Relaxed structures from a DFT study of AlI3 adsorbed on Al/Co-terminated CoAl(110) precovered with 6.6 Cl per nm²

They can include metastable forms and reference structures, such as a clean host or a free molecule. Learned potentials proposed many of the starting structures, and made any amorphous part.

A slab (Al33Cl6Co32I3), relaxed in rev-vdW-DF2 with the first 32 atoms held:
74
Lattice="9.8332 0 0 -3.2777 9.2708 0 0 0 25" pbc="T T F"
Al 0 0 6
Co 2.458 0 6
Al 4.917 0 6
Co 7.375 0 6
Co -0.819 2.318 6
Al 1.639 2.318 6
Co 4.097 2.318 6
Al 6.555 2.318 6
Al -1.639 4.635 6
Co 0.819 4.635 6
Al 3.278 4.635 6
Co 5.736 4.635 6
Co -2.458 6.953 6
Al 0 6.953 6
Co 2.458 6.953 6
Al 4.917 6.953 6
Co 0.819 1.159 8.007
Al 3.278 1.159 8.007
Co 5.736 1.159 8.007
Al 8.194 1.159 8.007
Al 0 3.477 8.007
Co 2.458 3.477 8.007
Al 4.917 3.477 8.007
Co 7.375 3.477 8.007
Co -0.819 5.794 8.007
Al 1.639 5.794 8.007
Co 4.097 5.794 8.007
Al 6.555 5.794 8.007
Al -1.639 8.112 8.007
Co 0.819 8.112 8.007
Al 3.278 8.112 8.007
Co 5.736 8.112 8.007
Co 2.439 -0.001 10.028
Al 1.648 2.324 10.013
Co 4.105 2.321 10.018
Al 6.557 2.327 9.982
Co 8.991 2.328 10.016
Al -1.63 4.644 10.005
Co 0.837 4.617 10.003
Al 3.283 4.636 10.047
Co 5.716 4.653 10.025
Co -2.434 6.938 10.027
Al -0.003 6.939 10.012
Al 4.912 6.944 10.014
Co 2.453 6.961 9.999
Al 1.634 9.267 9.989
Co 4.117 9.262 10.021
Al 6.555 9.268 9.989
Co 0.857 1.119 11.875
Co 5.7 1.203 11.86
Co 7.401 3.455 11.88
Co 0.876 8.071 11.903
Co 5.729 8.127 11.89
Co 2.48 3.441 12.041
Co -0.765 5.744 11.99
Al 1.66 5.78 12.011
Co 4.082 5.844 12.026
Al 3.287 1.127 12.078
Al 8.186 1.152 12.146
Al 0.005 3.441 12.06
Al 4.919 3.51 12.116
Al 6.575 5.791 12.076
Al -1.604 8.071 12.138
Al 3.288 8.147 12.09
Cl 6.519 0.56 13.93
Cl -0.133 1.719 13.929
Cl 6.443 3.859 13.964
Cl 6.71 7.749 13.983
Cl 0.134 8.918 13.957
Cl 2.659 3.018 14.371
I -0.424 5.51 14.625
I 3.846 6.324 14.663
Al 1.94 4.784 15.458
I 1.838 4.5 17.92

A slab (Al33Cl6Co32I3), relaxed in rev-vdW-DF2 with the first 32 atoms held:
74
Lattice="9.8332 0 0 -3.2777 9.2708 0 0 0 25" pbc="T T F"
Al 0 0 6
Co 2.458 0 6
Al 4.917 0 6
Co 7.375 0 6
Co -0.819 2.318 6
Al 1.639 2.318 6
Co 4.097 2.318 6
Al 6.555 2.318 6
Al -1.639 4.635 6
Co 0.819 4.635 6
Al 3.278 4.635 6
Co 5.736 4.635 6
Co -2.458 6.953 6
Al 0 6.953 6
Co 2.458 6.953 6
Al 4.917 6.953 6
Co 0.819 1.159 8.007
Al 3.278 1.159 8.007
Co 5.736 1.159 8.007
Al 8.194 1.159 8.007
Al 0 3.477 8.007
Co 2.458 3.477 8.007
Al 4.917 3.477 8.007
Co 7.375 3.477 8.007
Co -0.819 5.794 8.007
Al 1.639 5.794 8.007
Co 4.097 5.794 8.007
Al 6.555 5.794 8.007
Al -1.639 8.112 8.007
Co 0.819 8.112 8.007
Al 3.278 8.112 8.007
Co 5.736 8.112 8.007
Al 9.824 0.007 10.034
Co -0.816 2.31 9.989
Al 1.653 2.308 10.02
Co 4.097 2.325 10.036
Al 6.531 2.335 10.004
Co 0.833 4.639 9.991
Al 3.297 4.622 10.033
Co 5.729 4.633 10.036
Al -1.626 4.658 9.973
Co 2.459 6.939 9.991
Al 4.93 6.943 10.02
Co -2.455 6.971 10.036
Al -0.016 6.964 10.028
Co -0.836 9.262 10.035
Al 1.622 9.251 9.973
Co 4.105 9.27 9.989
Co 5.661 1.098 11.889
Al 0.022 3.48 11.937
Co 7.407 3.568 11.889
Al 1.563 5.848 11.947
Al 3.282 8.09 11.937
Al 3.292 1.135 12.007
Co 0.774 1.179 12.016
Al 8.045 1.264 11.982
Co 2.477 3.49 12.018
Co 4.091 5.772 12.018
Al 6.582 5.789 12.007
Co 5.702 8.148 12.016
Co -0.826 5.809 12.059
Al -1.647 8.118 12.134
Co 0.804 8.114 12.059
Al 5.036 3.393 12.445
Cl 2.172 1.901 13.833
Cl 2.628 5.095 13.769
Cl 5.487 6.59 13.832
Cl 8.984 0.602 13.884
I -1.401 4.258 14.164
Al -0.029 6.974 14.16
I 2.075 9.173 14.165
Cl 5.108 3.342 14.681
Cl -1.705 8.159 14.897
I 0.948 6.284 16.439

A slab (Al33Cl6Co32I3), relaxed in rev-vdW-DF2 with the first 32 atoms held:
74
Lattice="9.8332 0 0 -3.2777 9.2708 0 0 0 25" pbc="T T F"
Al 0 0 6
Co 2.458 0 6
Al 4.917 0 6
Co 7.375 0 6
Co -0.819 2.318 6
Al 1.639 2.318 6
Co 4.097 2.318 6
Al 6.555 2.318 6
Al -1.639 4.635 6
Co 0.819 4.635 6
Al 3.278 4.635 6
Co 5.736 4.635 6
Co -2.458 6.953 6
Al 0 6.953 6
Co 2.458 6.953 6
Al 4.917 6.953 6
Co 0.819 1.159 8.007
Al 3.278 1.159 8.007
Co 5.736 1.159 8.007
Al 8.194 1.159 8.007
Al 0 3.477 8.007
Co 2.458 3.477 8.007
Al 4.917 3.477 8.007
Co 7.375 3.477 8.007
Co -0.819 5.794 8.007
Al 1.639 5.794 8.007
Co 4.097 5.794 8.007
Al 6.555 5.794 8.007
Al -1.639 8.112 8.007
Co 0.819 8.112 8.007
Al 3.278 8.112 8.007
Co 5.736 8.112 8.007
Al -0.003 6.952 9.949
Co 2.457 0 10.012
Al 4.919 0.005 10.029
Co 7.369 0.002 10.019
Al 9.831 0.003 9.995
Al 1.64 2.316 9.998
Co 4.101 2.312 10.022
Co 9.01 2.322 10.018
Co 0.822 4.635 10.011
Al 3.283 4.634 9.994
Co 5.742 4.634 10.023
Al 8.191 4.633 10.031
Co 2.458 6.952 10.01
Al 4.917 6.953 10
Co 7.372 6.955 10.015
Al 6.554 2.318 10.074
Co 0.756 1.205 11.902
Co 2.536 3.429 11.895
Co 4.167 5.745 11.901
Co -0.77 5.872 11.876
Co 0.765 8.035 11.869
Co 5.67 8.168 11.903
Al 3.272 1.117 12.106
Co 5.705 1.119 12.076
Al 8.177 1.179 12.088
Al 0.003 3.515 12.084
Al 4.942 3.465 12.107
Co 7.397 3.513 12.074
Al 1.692 5.756 12.088
Al 6.592 5.811 12.113
Al -1.693 8.149 12.094
Al 3.243 8.088 12.091
Cl -0.007 6.984 13.797
Cl 1.786 0.763 13.936
Cl 1.503 3.95 13.893
Cl 3.375 6.568 13.92
Cl 6.469 7.387 13.929
Cl 5.515 0.687 14.366
I 7.705 3.774 14.64
Al 6.077 2.155 15.963
I 4.064 3.49 16.588
I 7.422 0.931 17.663

A slab (Al33Cl6Co32I3), relaxed in rev-vdW-DF2 with the first 32 atoms held:
74
Lattice="9.8332 0 0 -3.2777 9.2708 0 0 0 25" pbc="T T F"
Al 0 0 6
Co 2.458 0 6
Al 4.917 0 6
Co 7.375 0 6
Co -0.819 2.318 6
Al 1.639 2.318 6
Co 4.097 2.318 6
Al 6.555 2.318 6
Al -1.639 4.635 6
Co 0.819 4.635 6
Al 3.278 4.635 6
Co 5.736 4.635 6
Co -2.458 6.953 6
Al 0 6.953 6
Co 2.458 6.953 6
Al 4.917 6.953 6
Co 0.819 1.159 8.007
Al 3.278 1.159 8.007
Co 5.736 1.159 8.007
Al 8.194 1.159 8.007
Al 0 3.477 8.007
Co 2.458 3.477 8.007
Al 4.917 3.477 8.007
Co 7.375 3.477 8.007
Co -0.819 5.794 8.007
Al 1.639 5.794 8.007
Co 4.097 5.794 8.007
Al 6.555 5.794 8.007
Al -1.639 8.112 8.007
Co 0.819 8.112 8.007
Al 3.278 8.112 8.007
Co 5.736 8.112 8.007
Al 0.008 0.008 9.986
Co 7.361 0.015 10.018
Co -0.801 2.304 10.02
Al 1.643 2.33 10.008
Co 4.073 2.332 10.034
Al 6.555 2.317 9.99
Al -1.639 4.647 10.018
Co 0.792 4.645 10
Al 3.265 4.625 10.007
Co 5.741 4.616 10.026
Co 2.469 6.949 9.995
Co -2.46 6.965 10.014
Al -0.006 6.96 10.041
Al 4.915 6.95 9.989
Co -0.795 9.264 10.034
Al 1.63 9.261 10.008
Co 5.759 1.138 11.878
Co 0.791 1.191 11.887
Co 7.322 3.493 11.885
Co 4.033 5.83 11.894
Co 5.79 8.093 11.868
Co 2.394 3.516 11.985
Co -0.865 5.816 12.049
Al 1.608 5.8 11.993
Co 0.87 8.106 12.001
Al 8.193 1.143 12.147
Al 3.272 1.182 12.116
Al -0.043 3.486 12.075
Al 4.874 3.484 12.139
Al 6.524 5.789 12.063
Al -1.615 8.128 12.107
Al 3.318 8.129 12.095
Cl 8.169 2.717 13.944
Cl 5.052 5.35 13.943
Cl 1.584 0.466 13.961
Cl 4.986 1.824 13.96
Cl 4.921 8.596 13.952
Cl 1.519 7.979 14.398
I 2.065 3.822 14.626
I -1.4 5.995 14.676
Al 1.043 6.1 15.451
I 1.486 6.282 17.884

A slab (Al33Cl6Co32I3), relaxed in rev-vdW-DF2 with the first 32 atoms held:
74
Lattice="9.8332 0 0 -3.2777 9.2708 0 0 0 25" pbc="T T F"
Al 0 0 6
Co 2.458 0 6
Al 4.917 0 6
Co 7.375 0 6
Co -0.819 2.318 6
Al 1.639 2.318 6
Co 4.097 2.318 6
Al 6.555 2.318 6
Al -1.639 4.635 6
Co 0.819 4.635 6
Al 3.278 4.635 6
Co 5.736 4.635 6
Co -2.458 6.953 6
Al 0 6.953 6
Co 2.458 6.953 6
Al 4.917 6.953 6
Co 0.819 1.159 8.007
Al 3.278 1.159 8.007
Co 5.736 1.159 8.007
Al 8.194 1.159 8.007
Al 0 3.477 8.007
Co 2.458 3.477 8.007
Al 4.917 3.477 8.007
Co 7.375 3.477 8.007
Co -0.819 5.794 8.007
Al 1.639 5.794 8.007
Co 4.097 5.794 8.007
Al 6.555 5.794 8.007
Al -1.639 8.112 8.007
Co 0.819 8.112 8.007
Al 3.278 8.112 8.007
Co 5.736 8.112 8.007
Co 7.388 0.01 10.003
Al 9.822 0.008 10.026
Al 1.656 2.327 9.985
Co 4.107 2.333 10.036
Al 6.558 2.316 10.031
Co 9.009 2.302 10.003
Al -1.634 4.649 9.98
Co 0.825 4.648 9.997
Al 3.29 4.627 10.049
Co 5.725 4.621 10.036
Co 2.448 6.943 9.997
Al 4.914 6.934 9.985
Co -2.453 6.961 10.021
Al -0.027 6.972 10.023
Co -0.825 9.264 10.021
Al 1.628 9.262 9.98
Co 5.683 1.113 11.91
Co 0.801 1.262 11.907
Co 7.4 3.542 11.91
Co 5.633 8.095 11.907
Al 3.29 1.154 12.008
Al -0.016 3.498 11.952
Co 2.426 3.474 12.023
Co -0.858 5.837 12.05
Co 4.089 5.825 12.023
Al 6.564 5.785 12.008
Al 1.536 5.867 11.951
Co 0.766 8.134 12.05
Al 3.252 8.12 11.952
Al -1.727 8.175 12.141
Al 8.16 1.183 12.326
Al 5.011 3.41 12.427
Cl 2.006 1.918 13.788
Cl 2.611 5.107 13.754
Cl 5.416 6.74 13.788
Al -0.096 7.021 14.134
I -1.465 4.363 14.168
I 1.954 9.197 14.168
Cl 8.498 0.945 14.515
Cl 5.058 3.377 14.659
Cl -1.813 8.235 14.763
I 0.848 6.353 16.424

A slab (Al33Cl6Co32I3), relaxed in rev-vdW-DF2 with the first 32 atoms held:
74
Lattice="9.8332 0 0 -3.2777 9.2708 0 0 0 25" pbc="T T F"
Al 0 0 6
Co 2.458 0 6
Al 4.917 0 6
Co 7.375 0 6
Co -0.819 2.318 6
Al 1.639 2.318 6
Co 4.097 2.318 6
Al 6.555 2.318 6
Al -1.639 4.635 6
Co 0.819 4.635 6
Al 3.278 4.635 6
Co 5.736 4.635 6
Co -2.458 6.953 6
Al 0 6.953 6
Co 2.458 6.953 6
Al 4.917 6.953 6
Co 0.819 1.159 8.007
Al 3.278 1.159 8.007
Co 5.736 1.159 8.007
Al 8.194 1.159 8.007
Al 0 3.477 8.007
Co 2.458 3.477 8.007
Al 4.917 3.477 8.007
Co 7.375 3.477 8.007
Co -0.819 5.794 8.007
Al 1.639 5.794 8.007
Co 4.097 5.794 8.007
Al 6.555 5.794 8.007
Al -1.639 8.112 8.007
Co 0.819 8.112 8.007
Al 3.278 8.112 8.007
Co 5.736 8.112 8.007
Co 2.454 0.005 10.009
Al 4.914 0.01 9.984
Co 7.375 0.005 10.01
Al 1.634 2.316 10.012
Co 4.092 2.324 10.04
Co 9.003 2.303 10.031
Al -1.627 4.621 10.023
Co 0.821 4.646 10.019
Al 3.298 4.632 10.019
Co 5.748 4.603 10.021
Al 4.932 6.94 9.977
Co -2.445 6.954 10
Al 0.013 6.963 9.996
Co 2.474 6.952 9.988
Al 6.545 9.254 10.001
Al 6.551 2.311 10.059
Co 0.834 1.045 11.928
Co 2.546 3.435 11.929
Co -0.707 5.799 11.919
Co 4.252 5.769 11.931
Co 5.783 7.991 11.905
Co 0.949 8.085 11.906
Co 5.745 1.05 11.964
Al 0.052 3.453 12.035
Co 7.425 3.452 12.045
Al 6.664 5.735 12.025
Al 3.319 8.081 12.024
Al 8.163 1.127 12.138
Al 3.224 1.16 12.09
Al 1.728 5.788 12.06
Al -1.587 8.09 12.08
Al 4.961 3.429 12.278
Cl 4.499 0.156 13.794
Cl 4.456 7.116 13.821
Cl -0.152 0.801 13.94
Cl 1.475 4.1 13.897
Cl -1.354 6.742 13.97
Cl 7.922 3.554 14.28
I 4.469 3.537 15.323
Al 6.819 2.916 16.172
I 7.069 0.47 16.644
I 7.729 4.528 17.845

A slab (Al32Cl6Co32), relaxed in rev-vdW-DF2 with the first 32 atoms held:
70
Lattice="9.8332 0 0 -3.2777 9.2708 0 0 0 25" pbc="T T F"
Al 0 0 6
Co 2.458 0 6
Al 4.917 0 6
Co 7.375 0 6
Co -0.819 2.318 6
Al 1.639 2.318 6
Co 4.097 2.318 6
Al 6.555 2.318 6
Al -1.639 4.635 6
Co 0.819 4.635 6
Al 3.278 4.635 6
Co 5.736 4.635 6
Co -2.458 6.953 6
Al 0 6.953 6
Co 2.458 6.953 6
Al 4.917 6.953 6
Co 0.819 1.159 8.007
Al 3.278 1.159 8.007
Co 5.736 1.159 8.007
Al 8.194 1.159 8.007
Al 0 3.477 8.007
Co 2.458 3.477 8.007
Al 4.917 3.477 8.007
Co 7.375 3.477 8.007
Co -0.819 5.794 8.007
Al 1.639 5.794 8.007
Co 4.097 5.794 8.007
Al 6.555 5.794 8.007
Al -1.639 8.112 8.007
Co 0.819 8.112 8.007
Al 3.278 8.112 8.007
Co 5.736 8.112 8.007
Co 2.463 0.006 10.002
Co 7.391 0.005 10.032
Al 9.816 0.012 10.039
Al 1.644 2.329 9.997
Co 4.089 2.32 10.008
Al 6.565 2.311 9.981
Co 9.014 2.3 10.032
Al -1.627 4.617 10.022
Co 0.824 4.634 10.015
Al 3.268 4.643 10.047
Co 5.731 4.642 10.008
Co 2.461 6.949 10.015
Al 4.907 6.944 9.997
Co 7.371 6.947 10.002
Al -0.009 6.959 9.97
Al 1.66 9.266 10.022
Co 0.873 1.264 11.937
Co -0.737 5.852 11.94
Co 0.793 8.015 11.94
Co 5.655 8.026 11.937
Al 3.43 1.064 12.017
Co 5.861 1.21 11.953
Co 7.368 3.342 11.953
Co 2.419 3.409 12.041
Al 4.865 3.513 11.97
Al 6.695 5.683 12.017
Al 1.649 5.787 12.021
Co 4.148 5.854 12.041
Al -1.736 8.181 11.99
Al -0.091 3.532 12.074
Al 3.195 8.179 12.074
Al 8.32 1.07 12.451
Cl 2.159 1.693 13.834
Cl 6.008 2.705 13.794
Cl 5.679 6.671 13.834
Cl -0.489 7.298 13.785
Cl 2.718 5.031 13.899
Cl 8.608 0.866 14.632
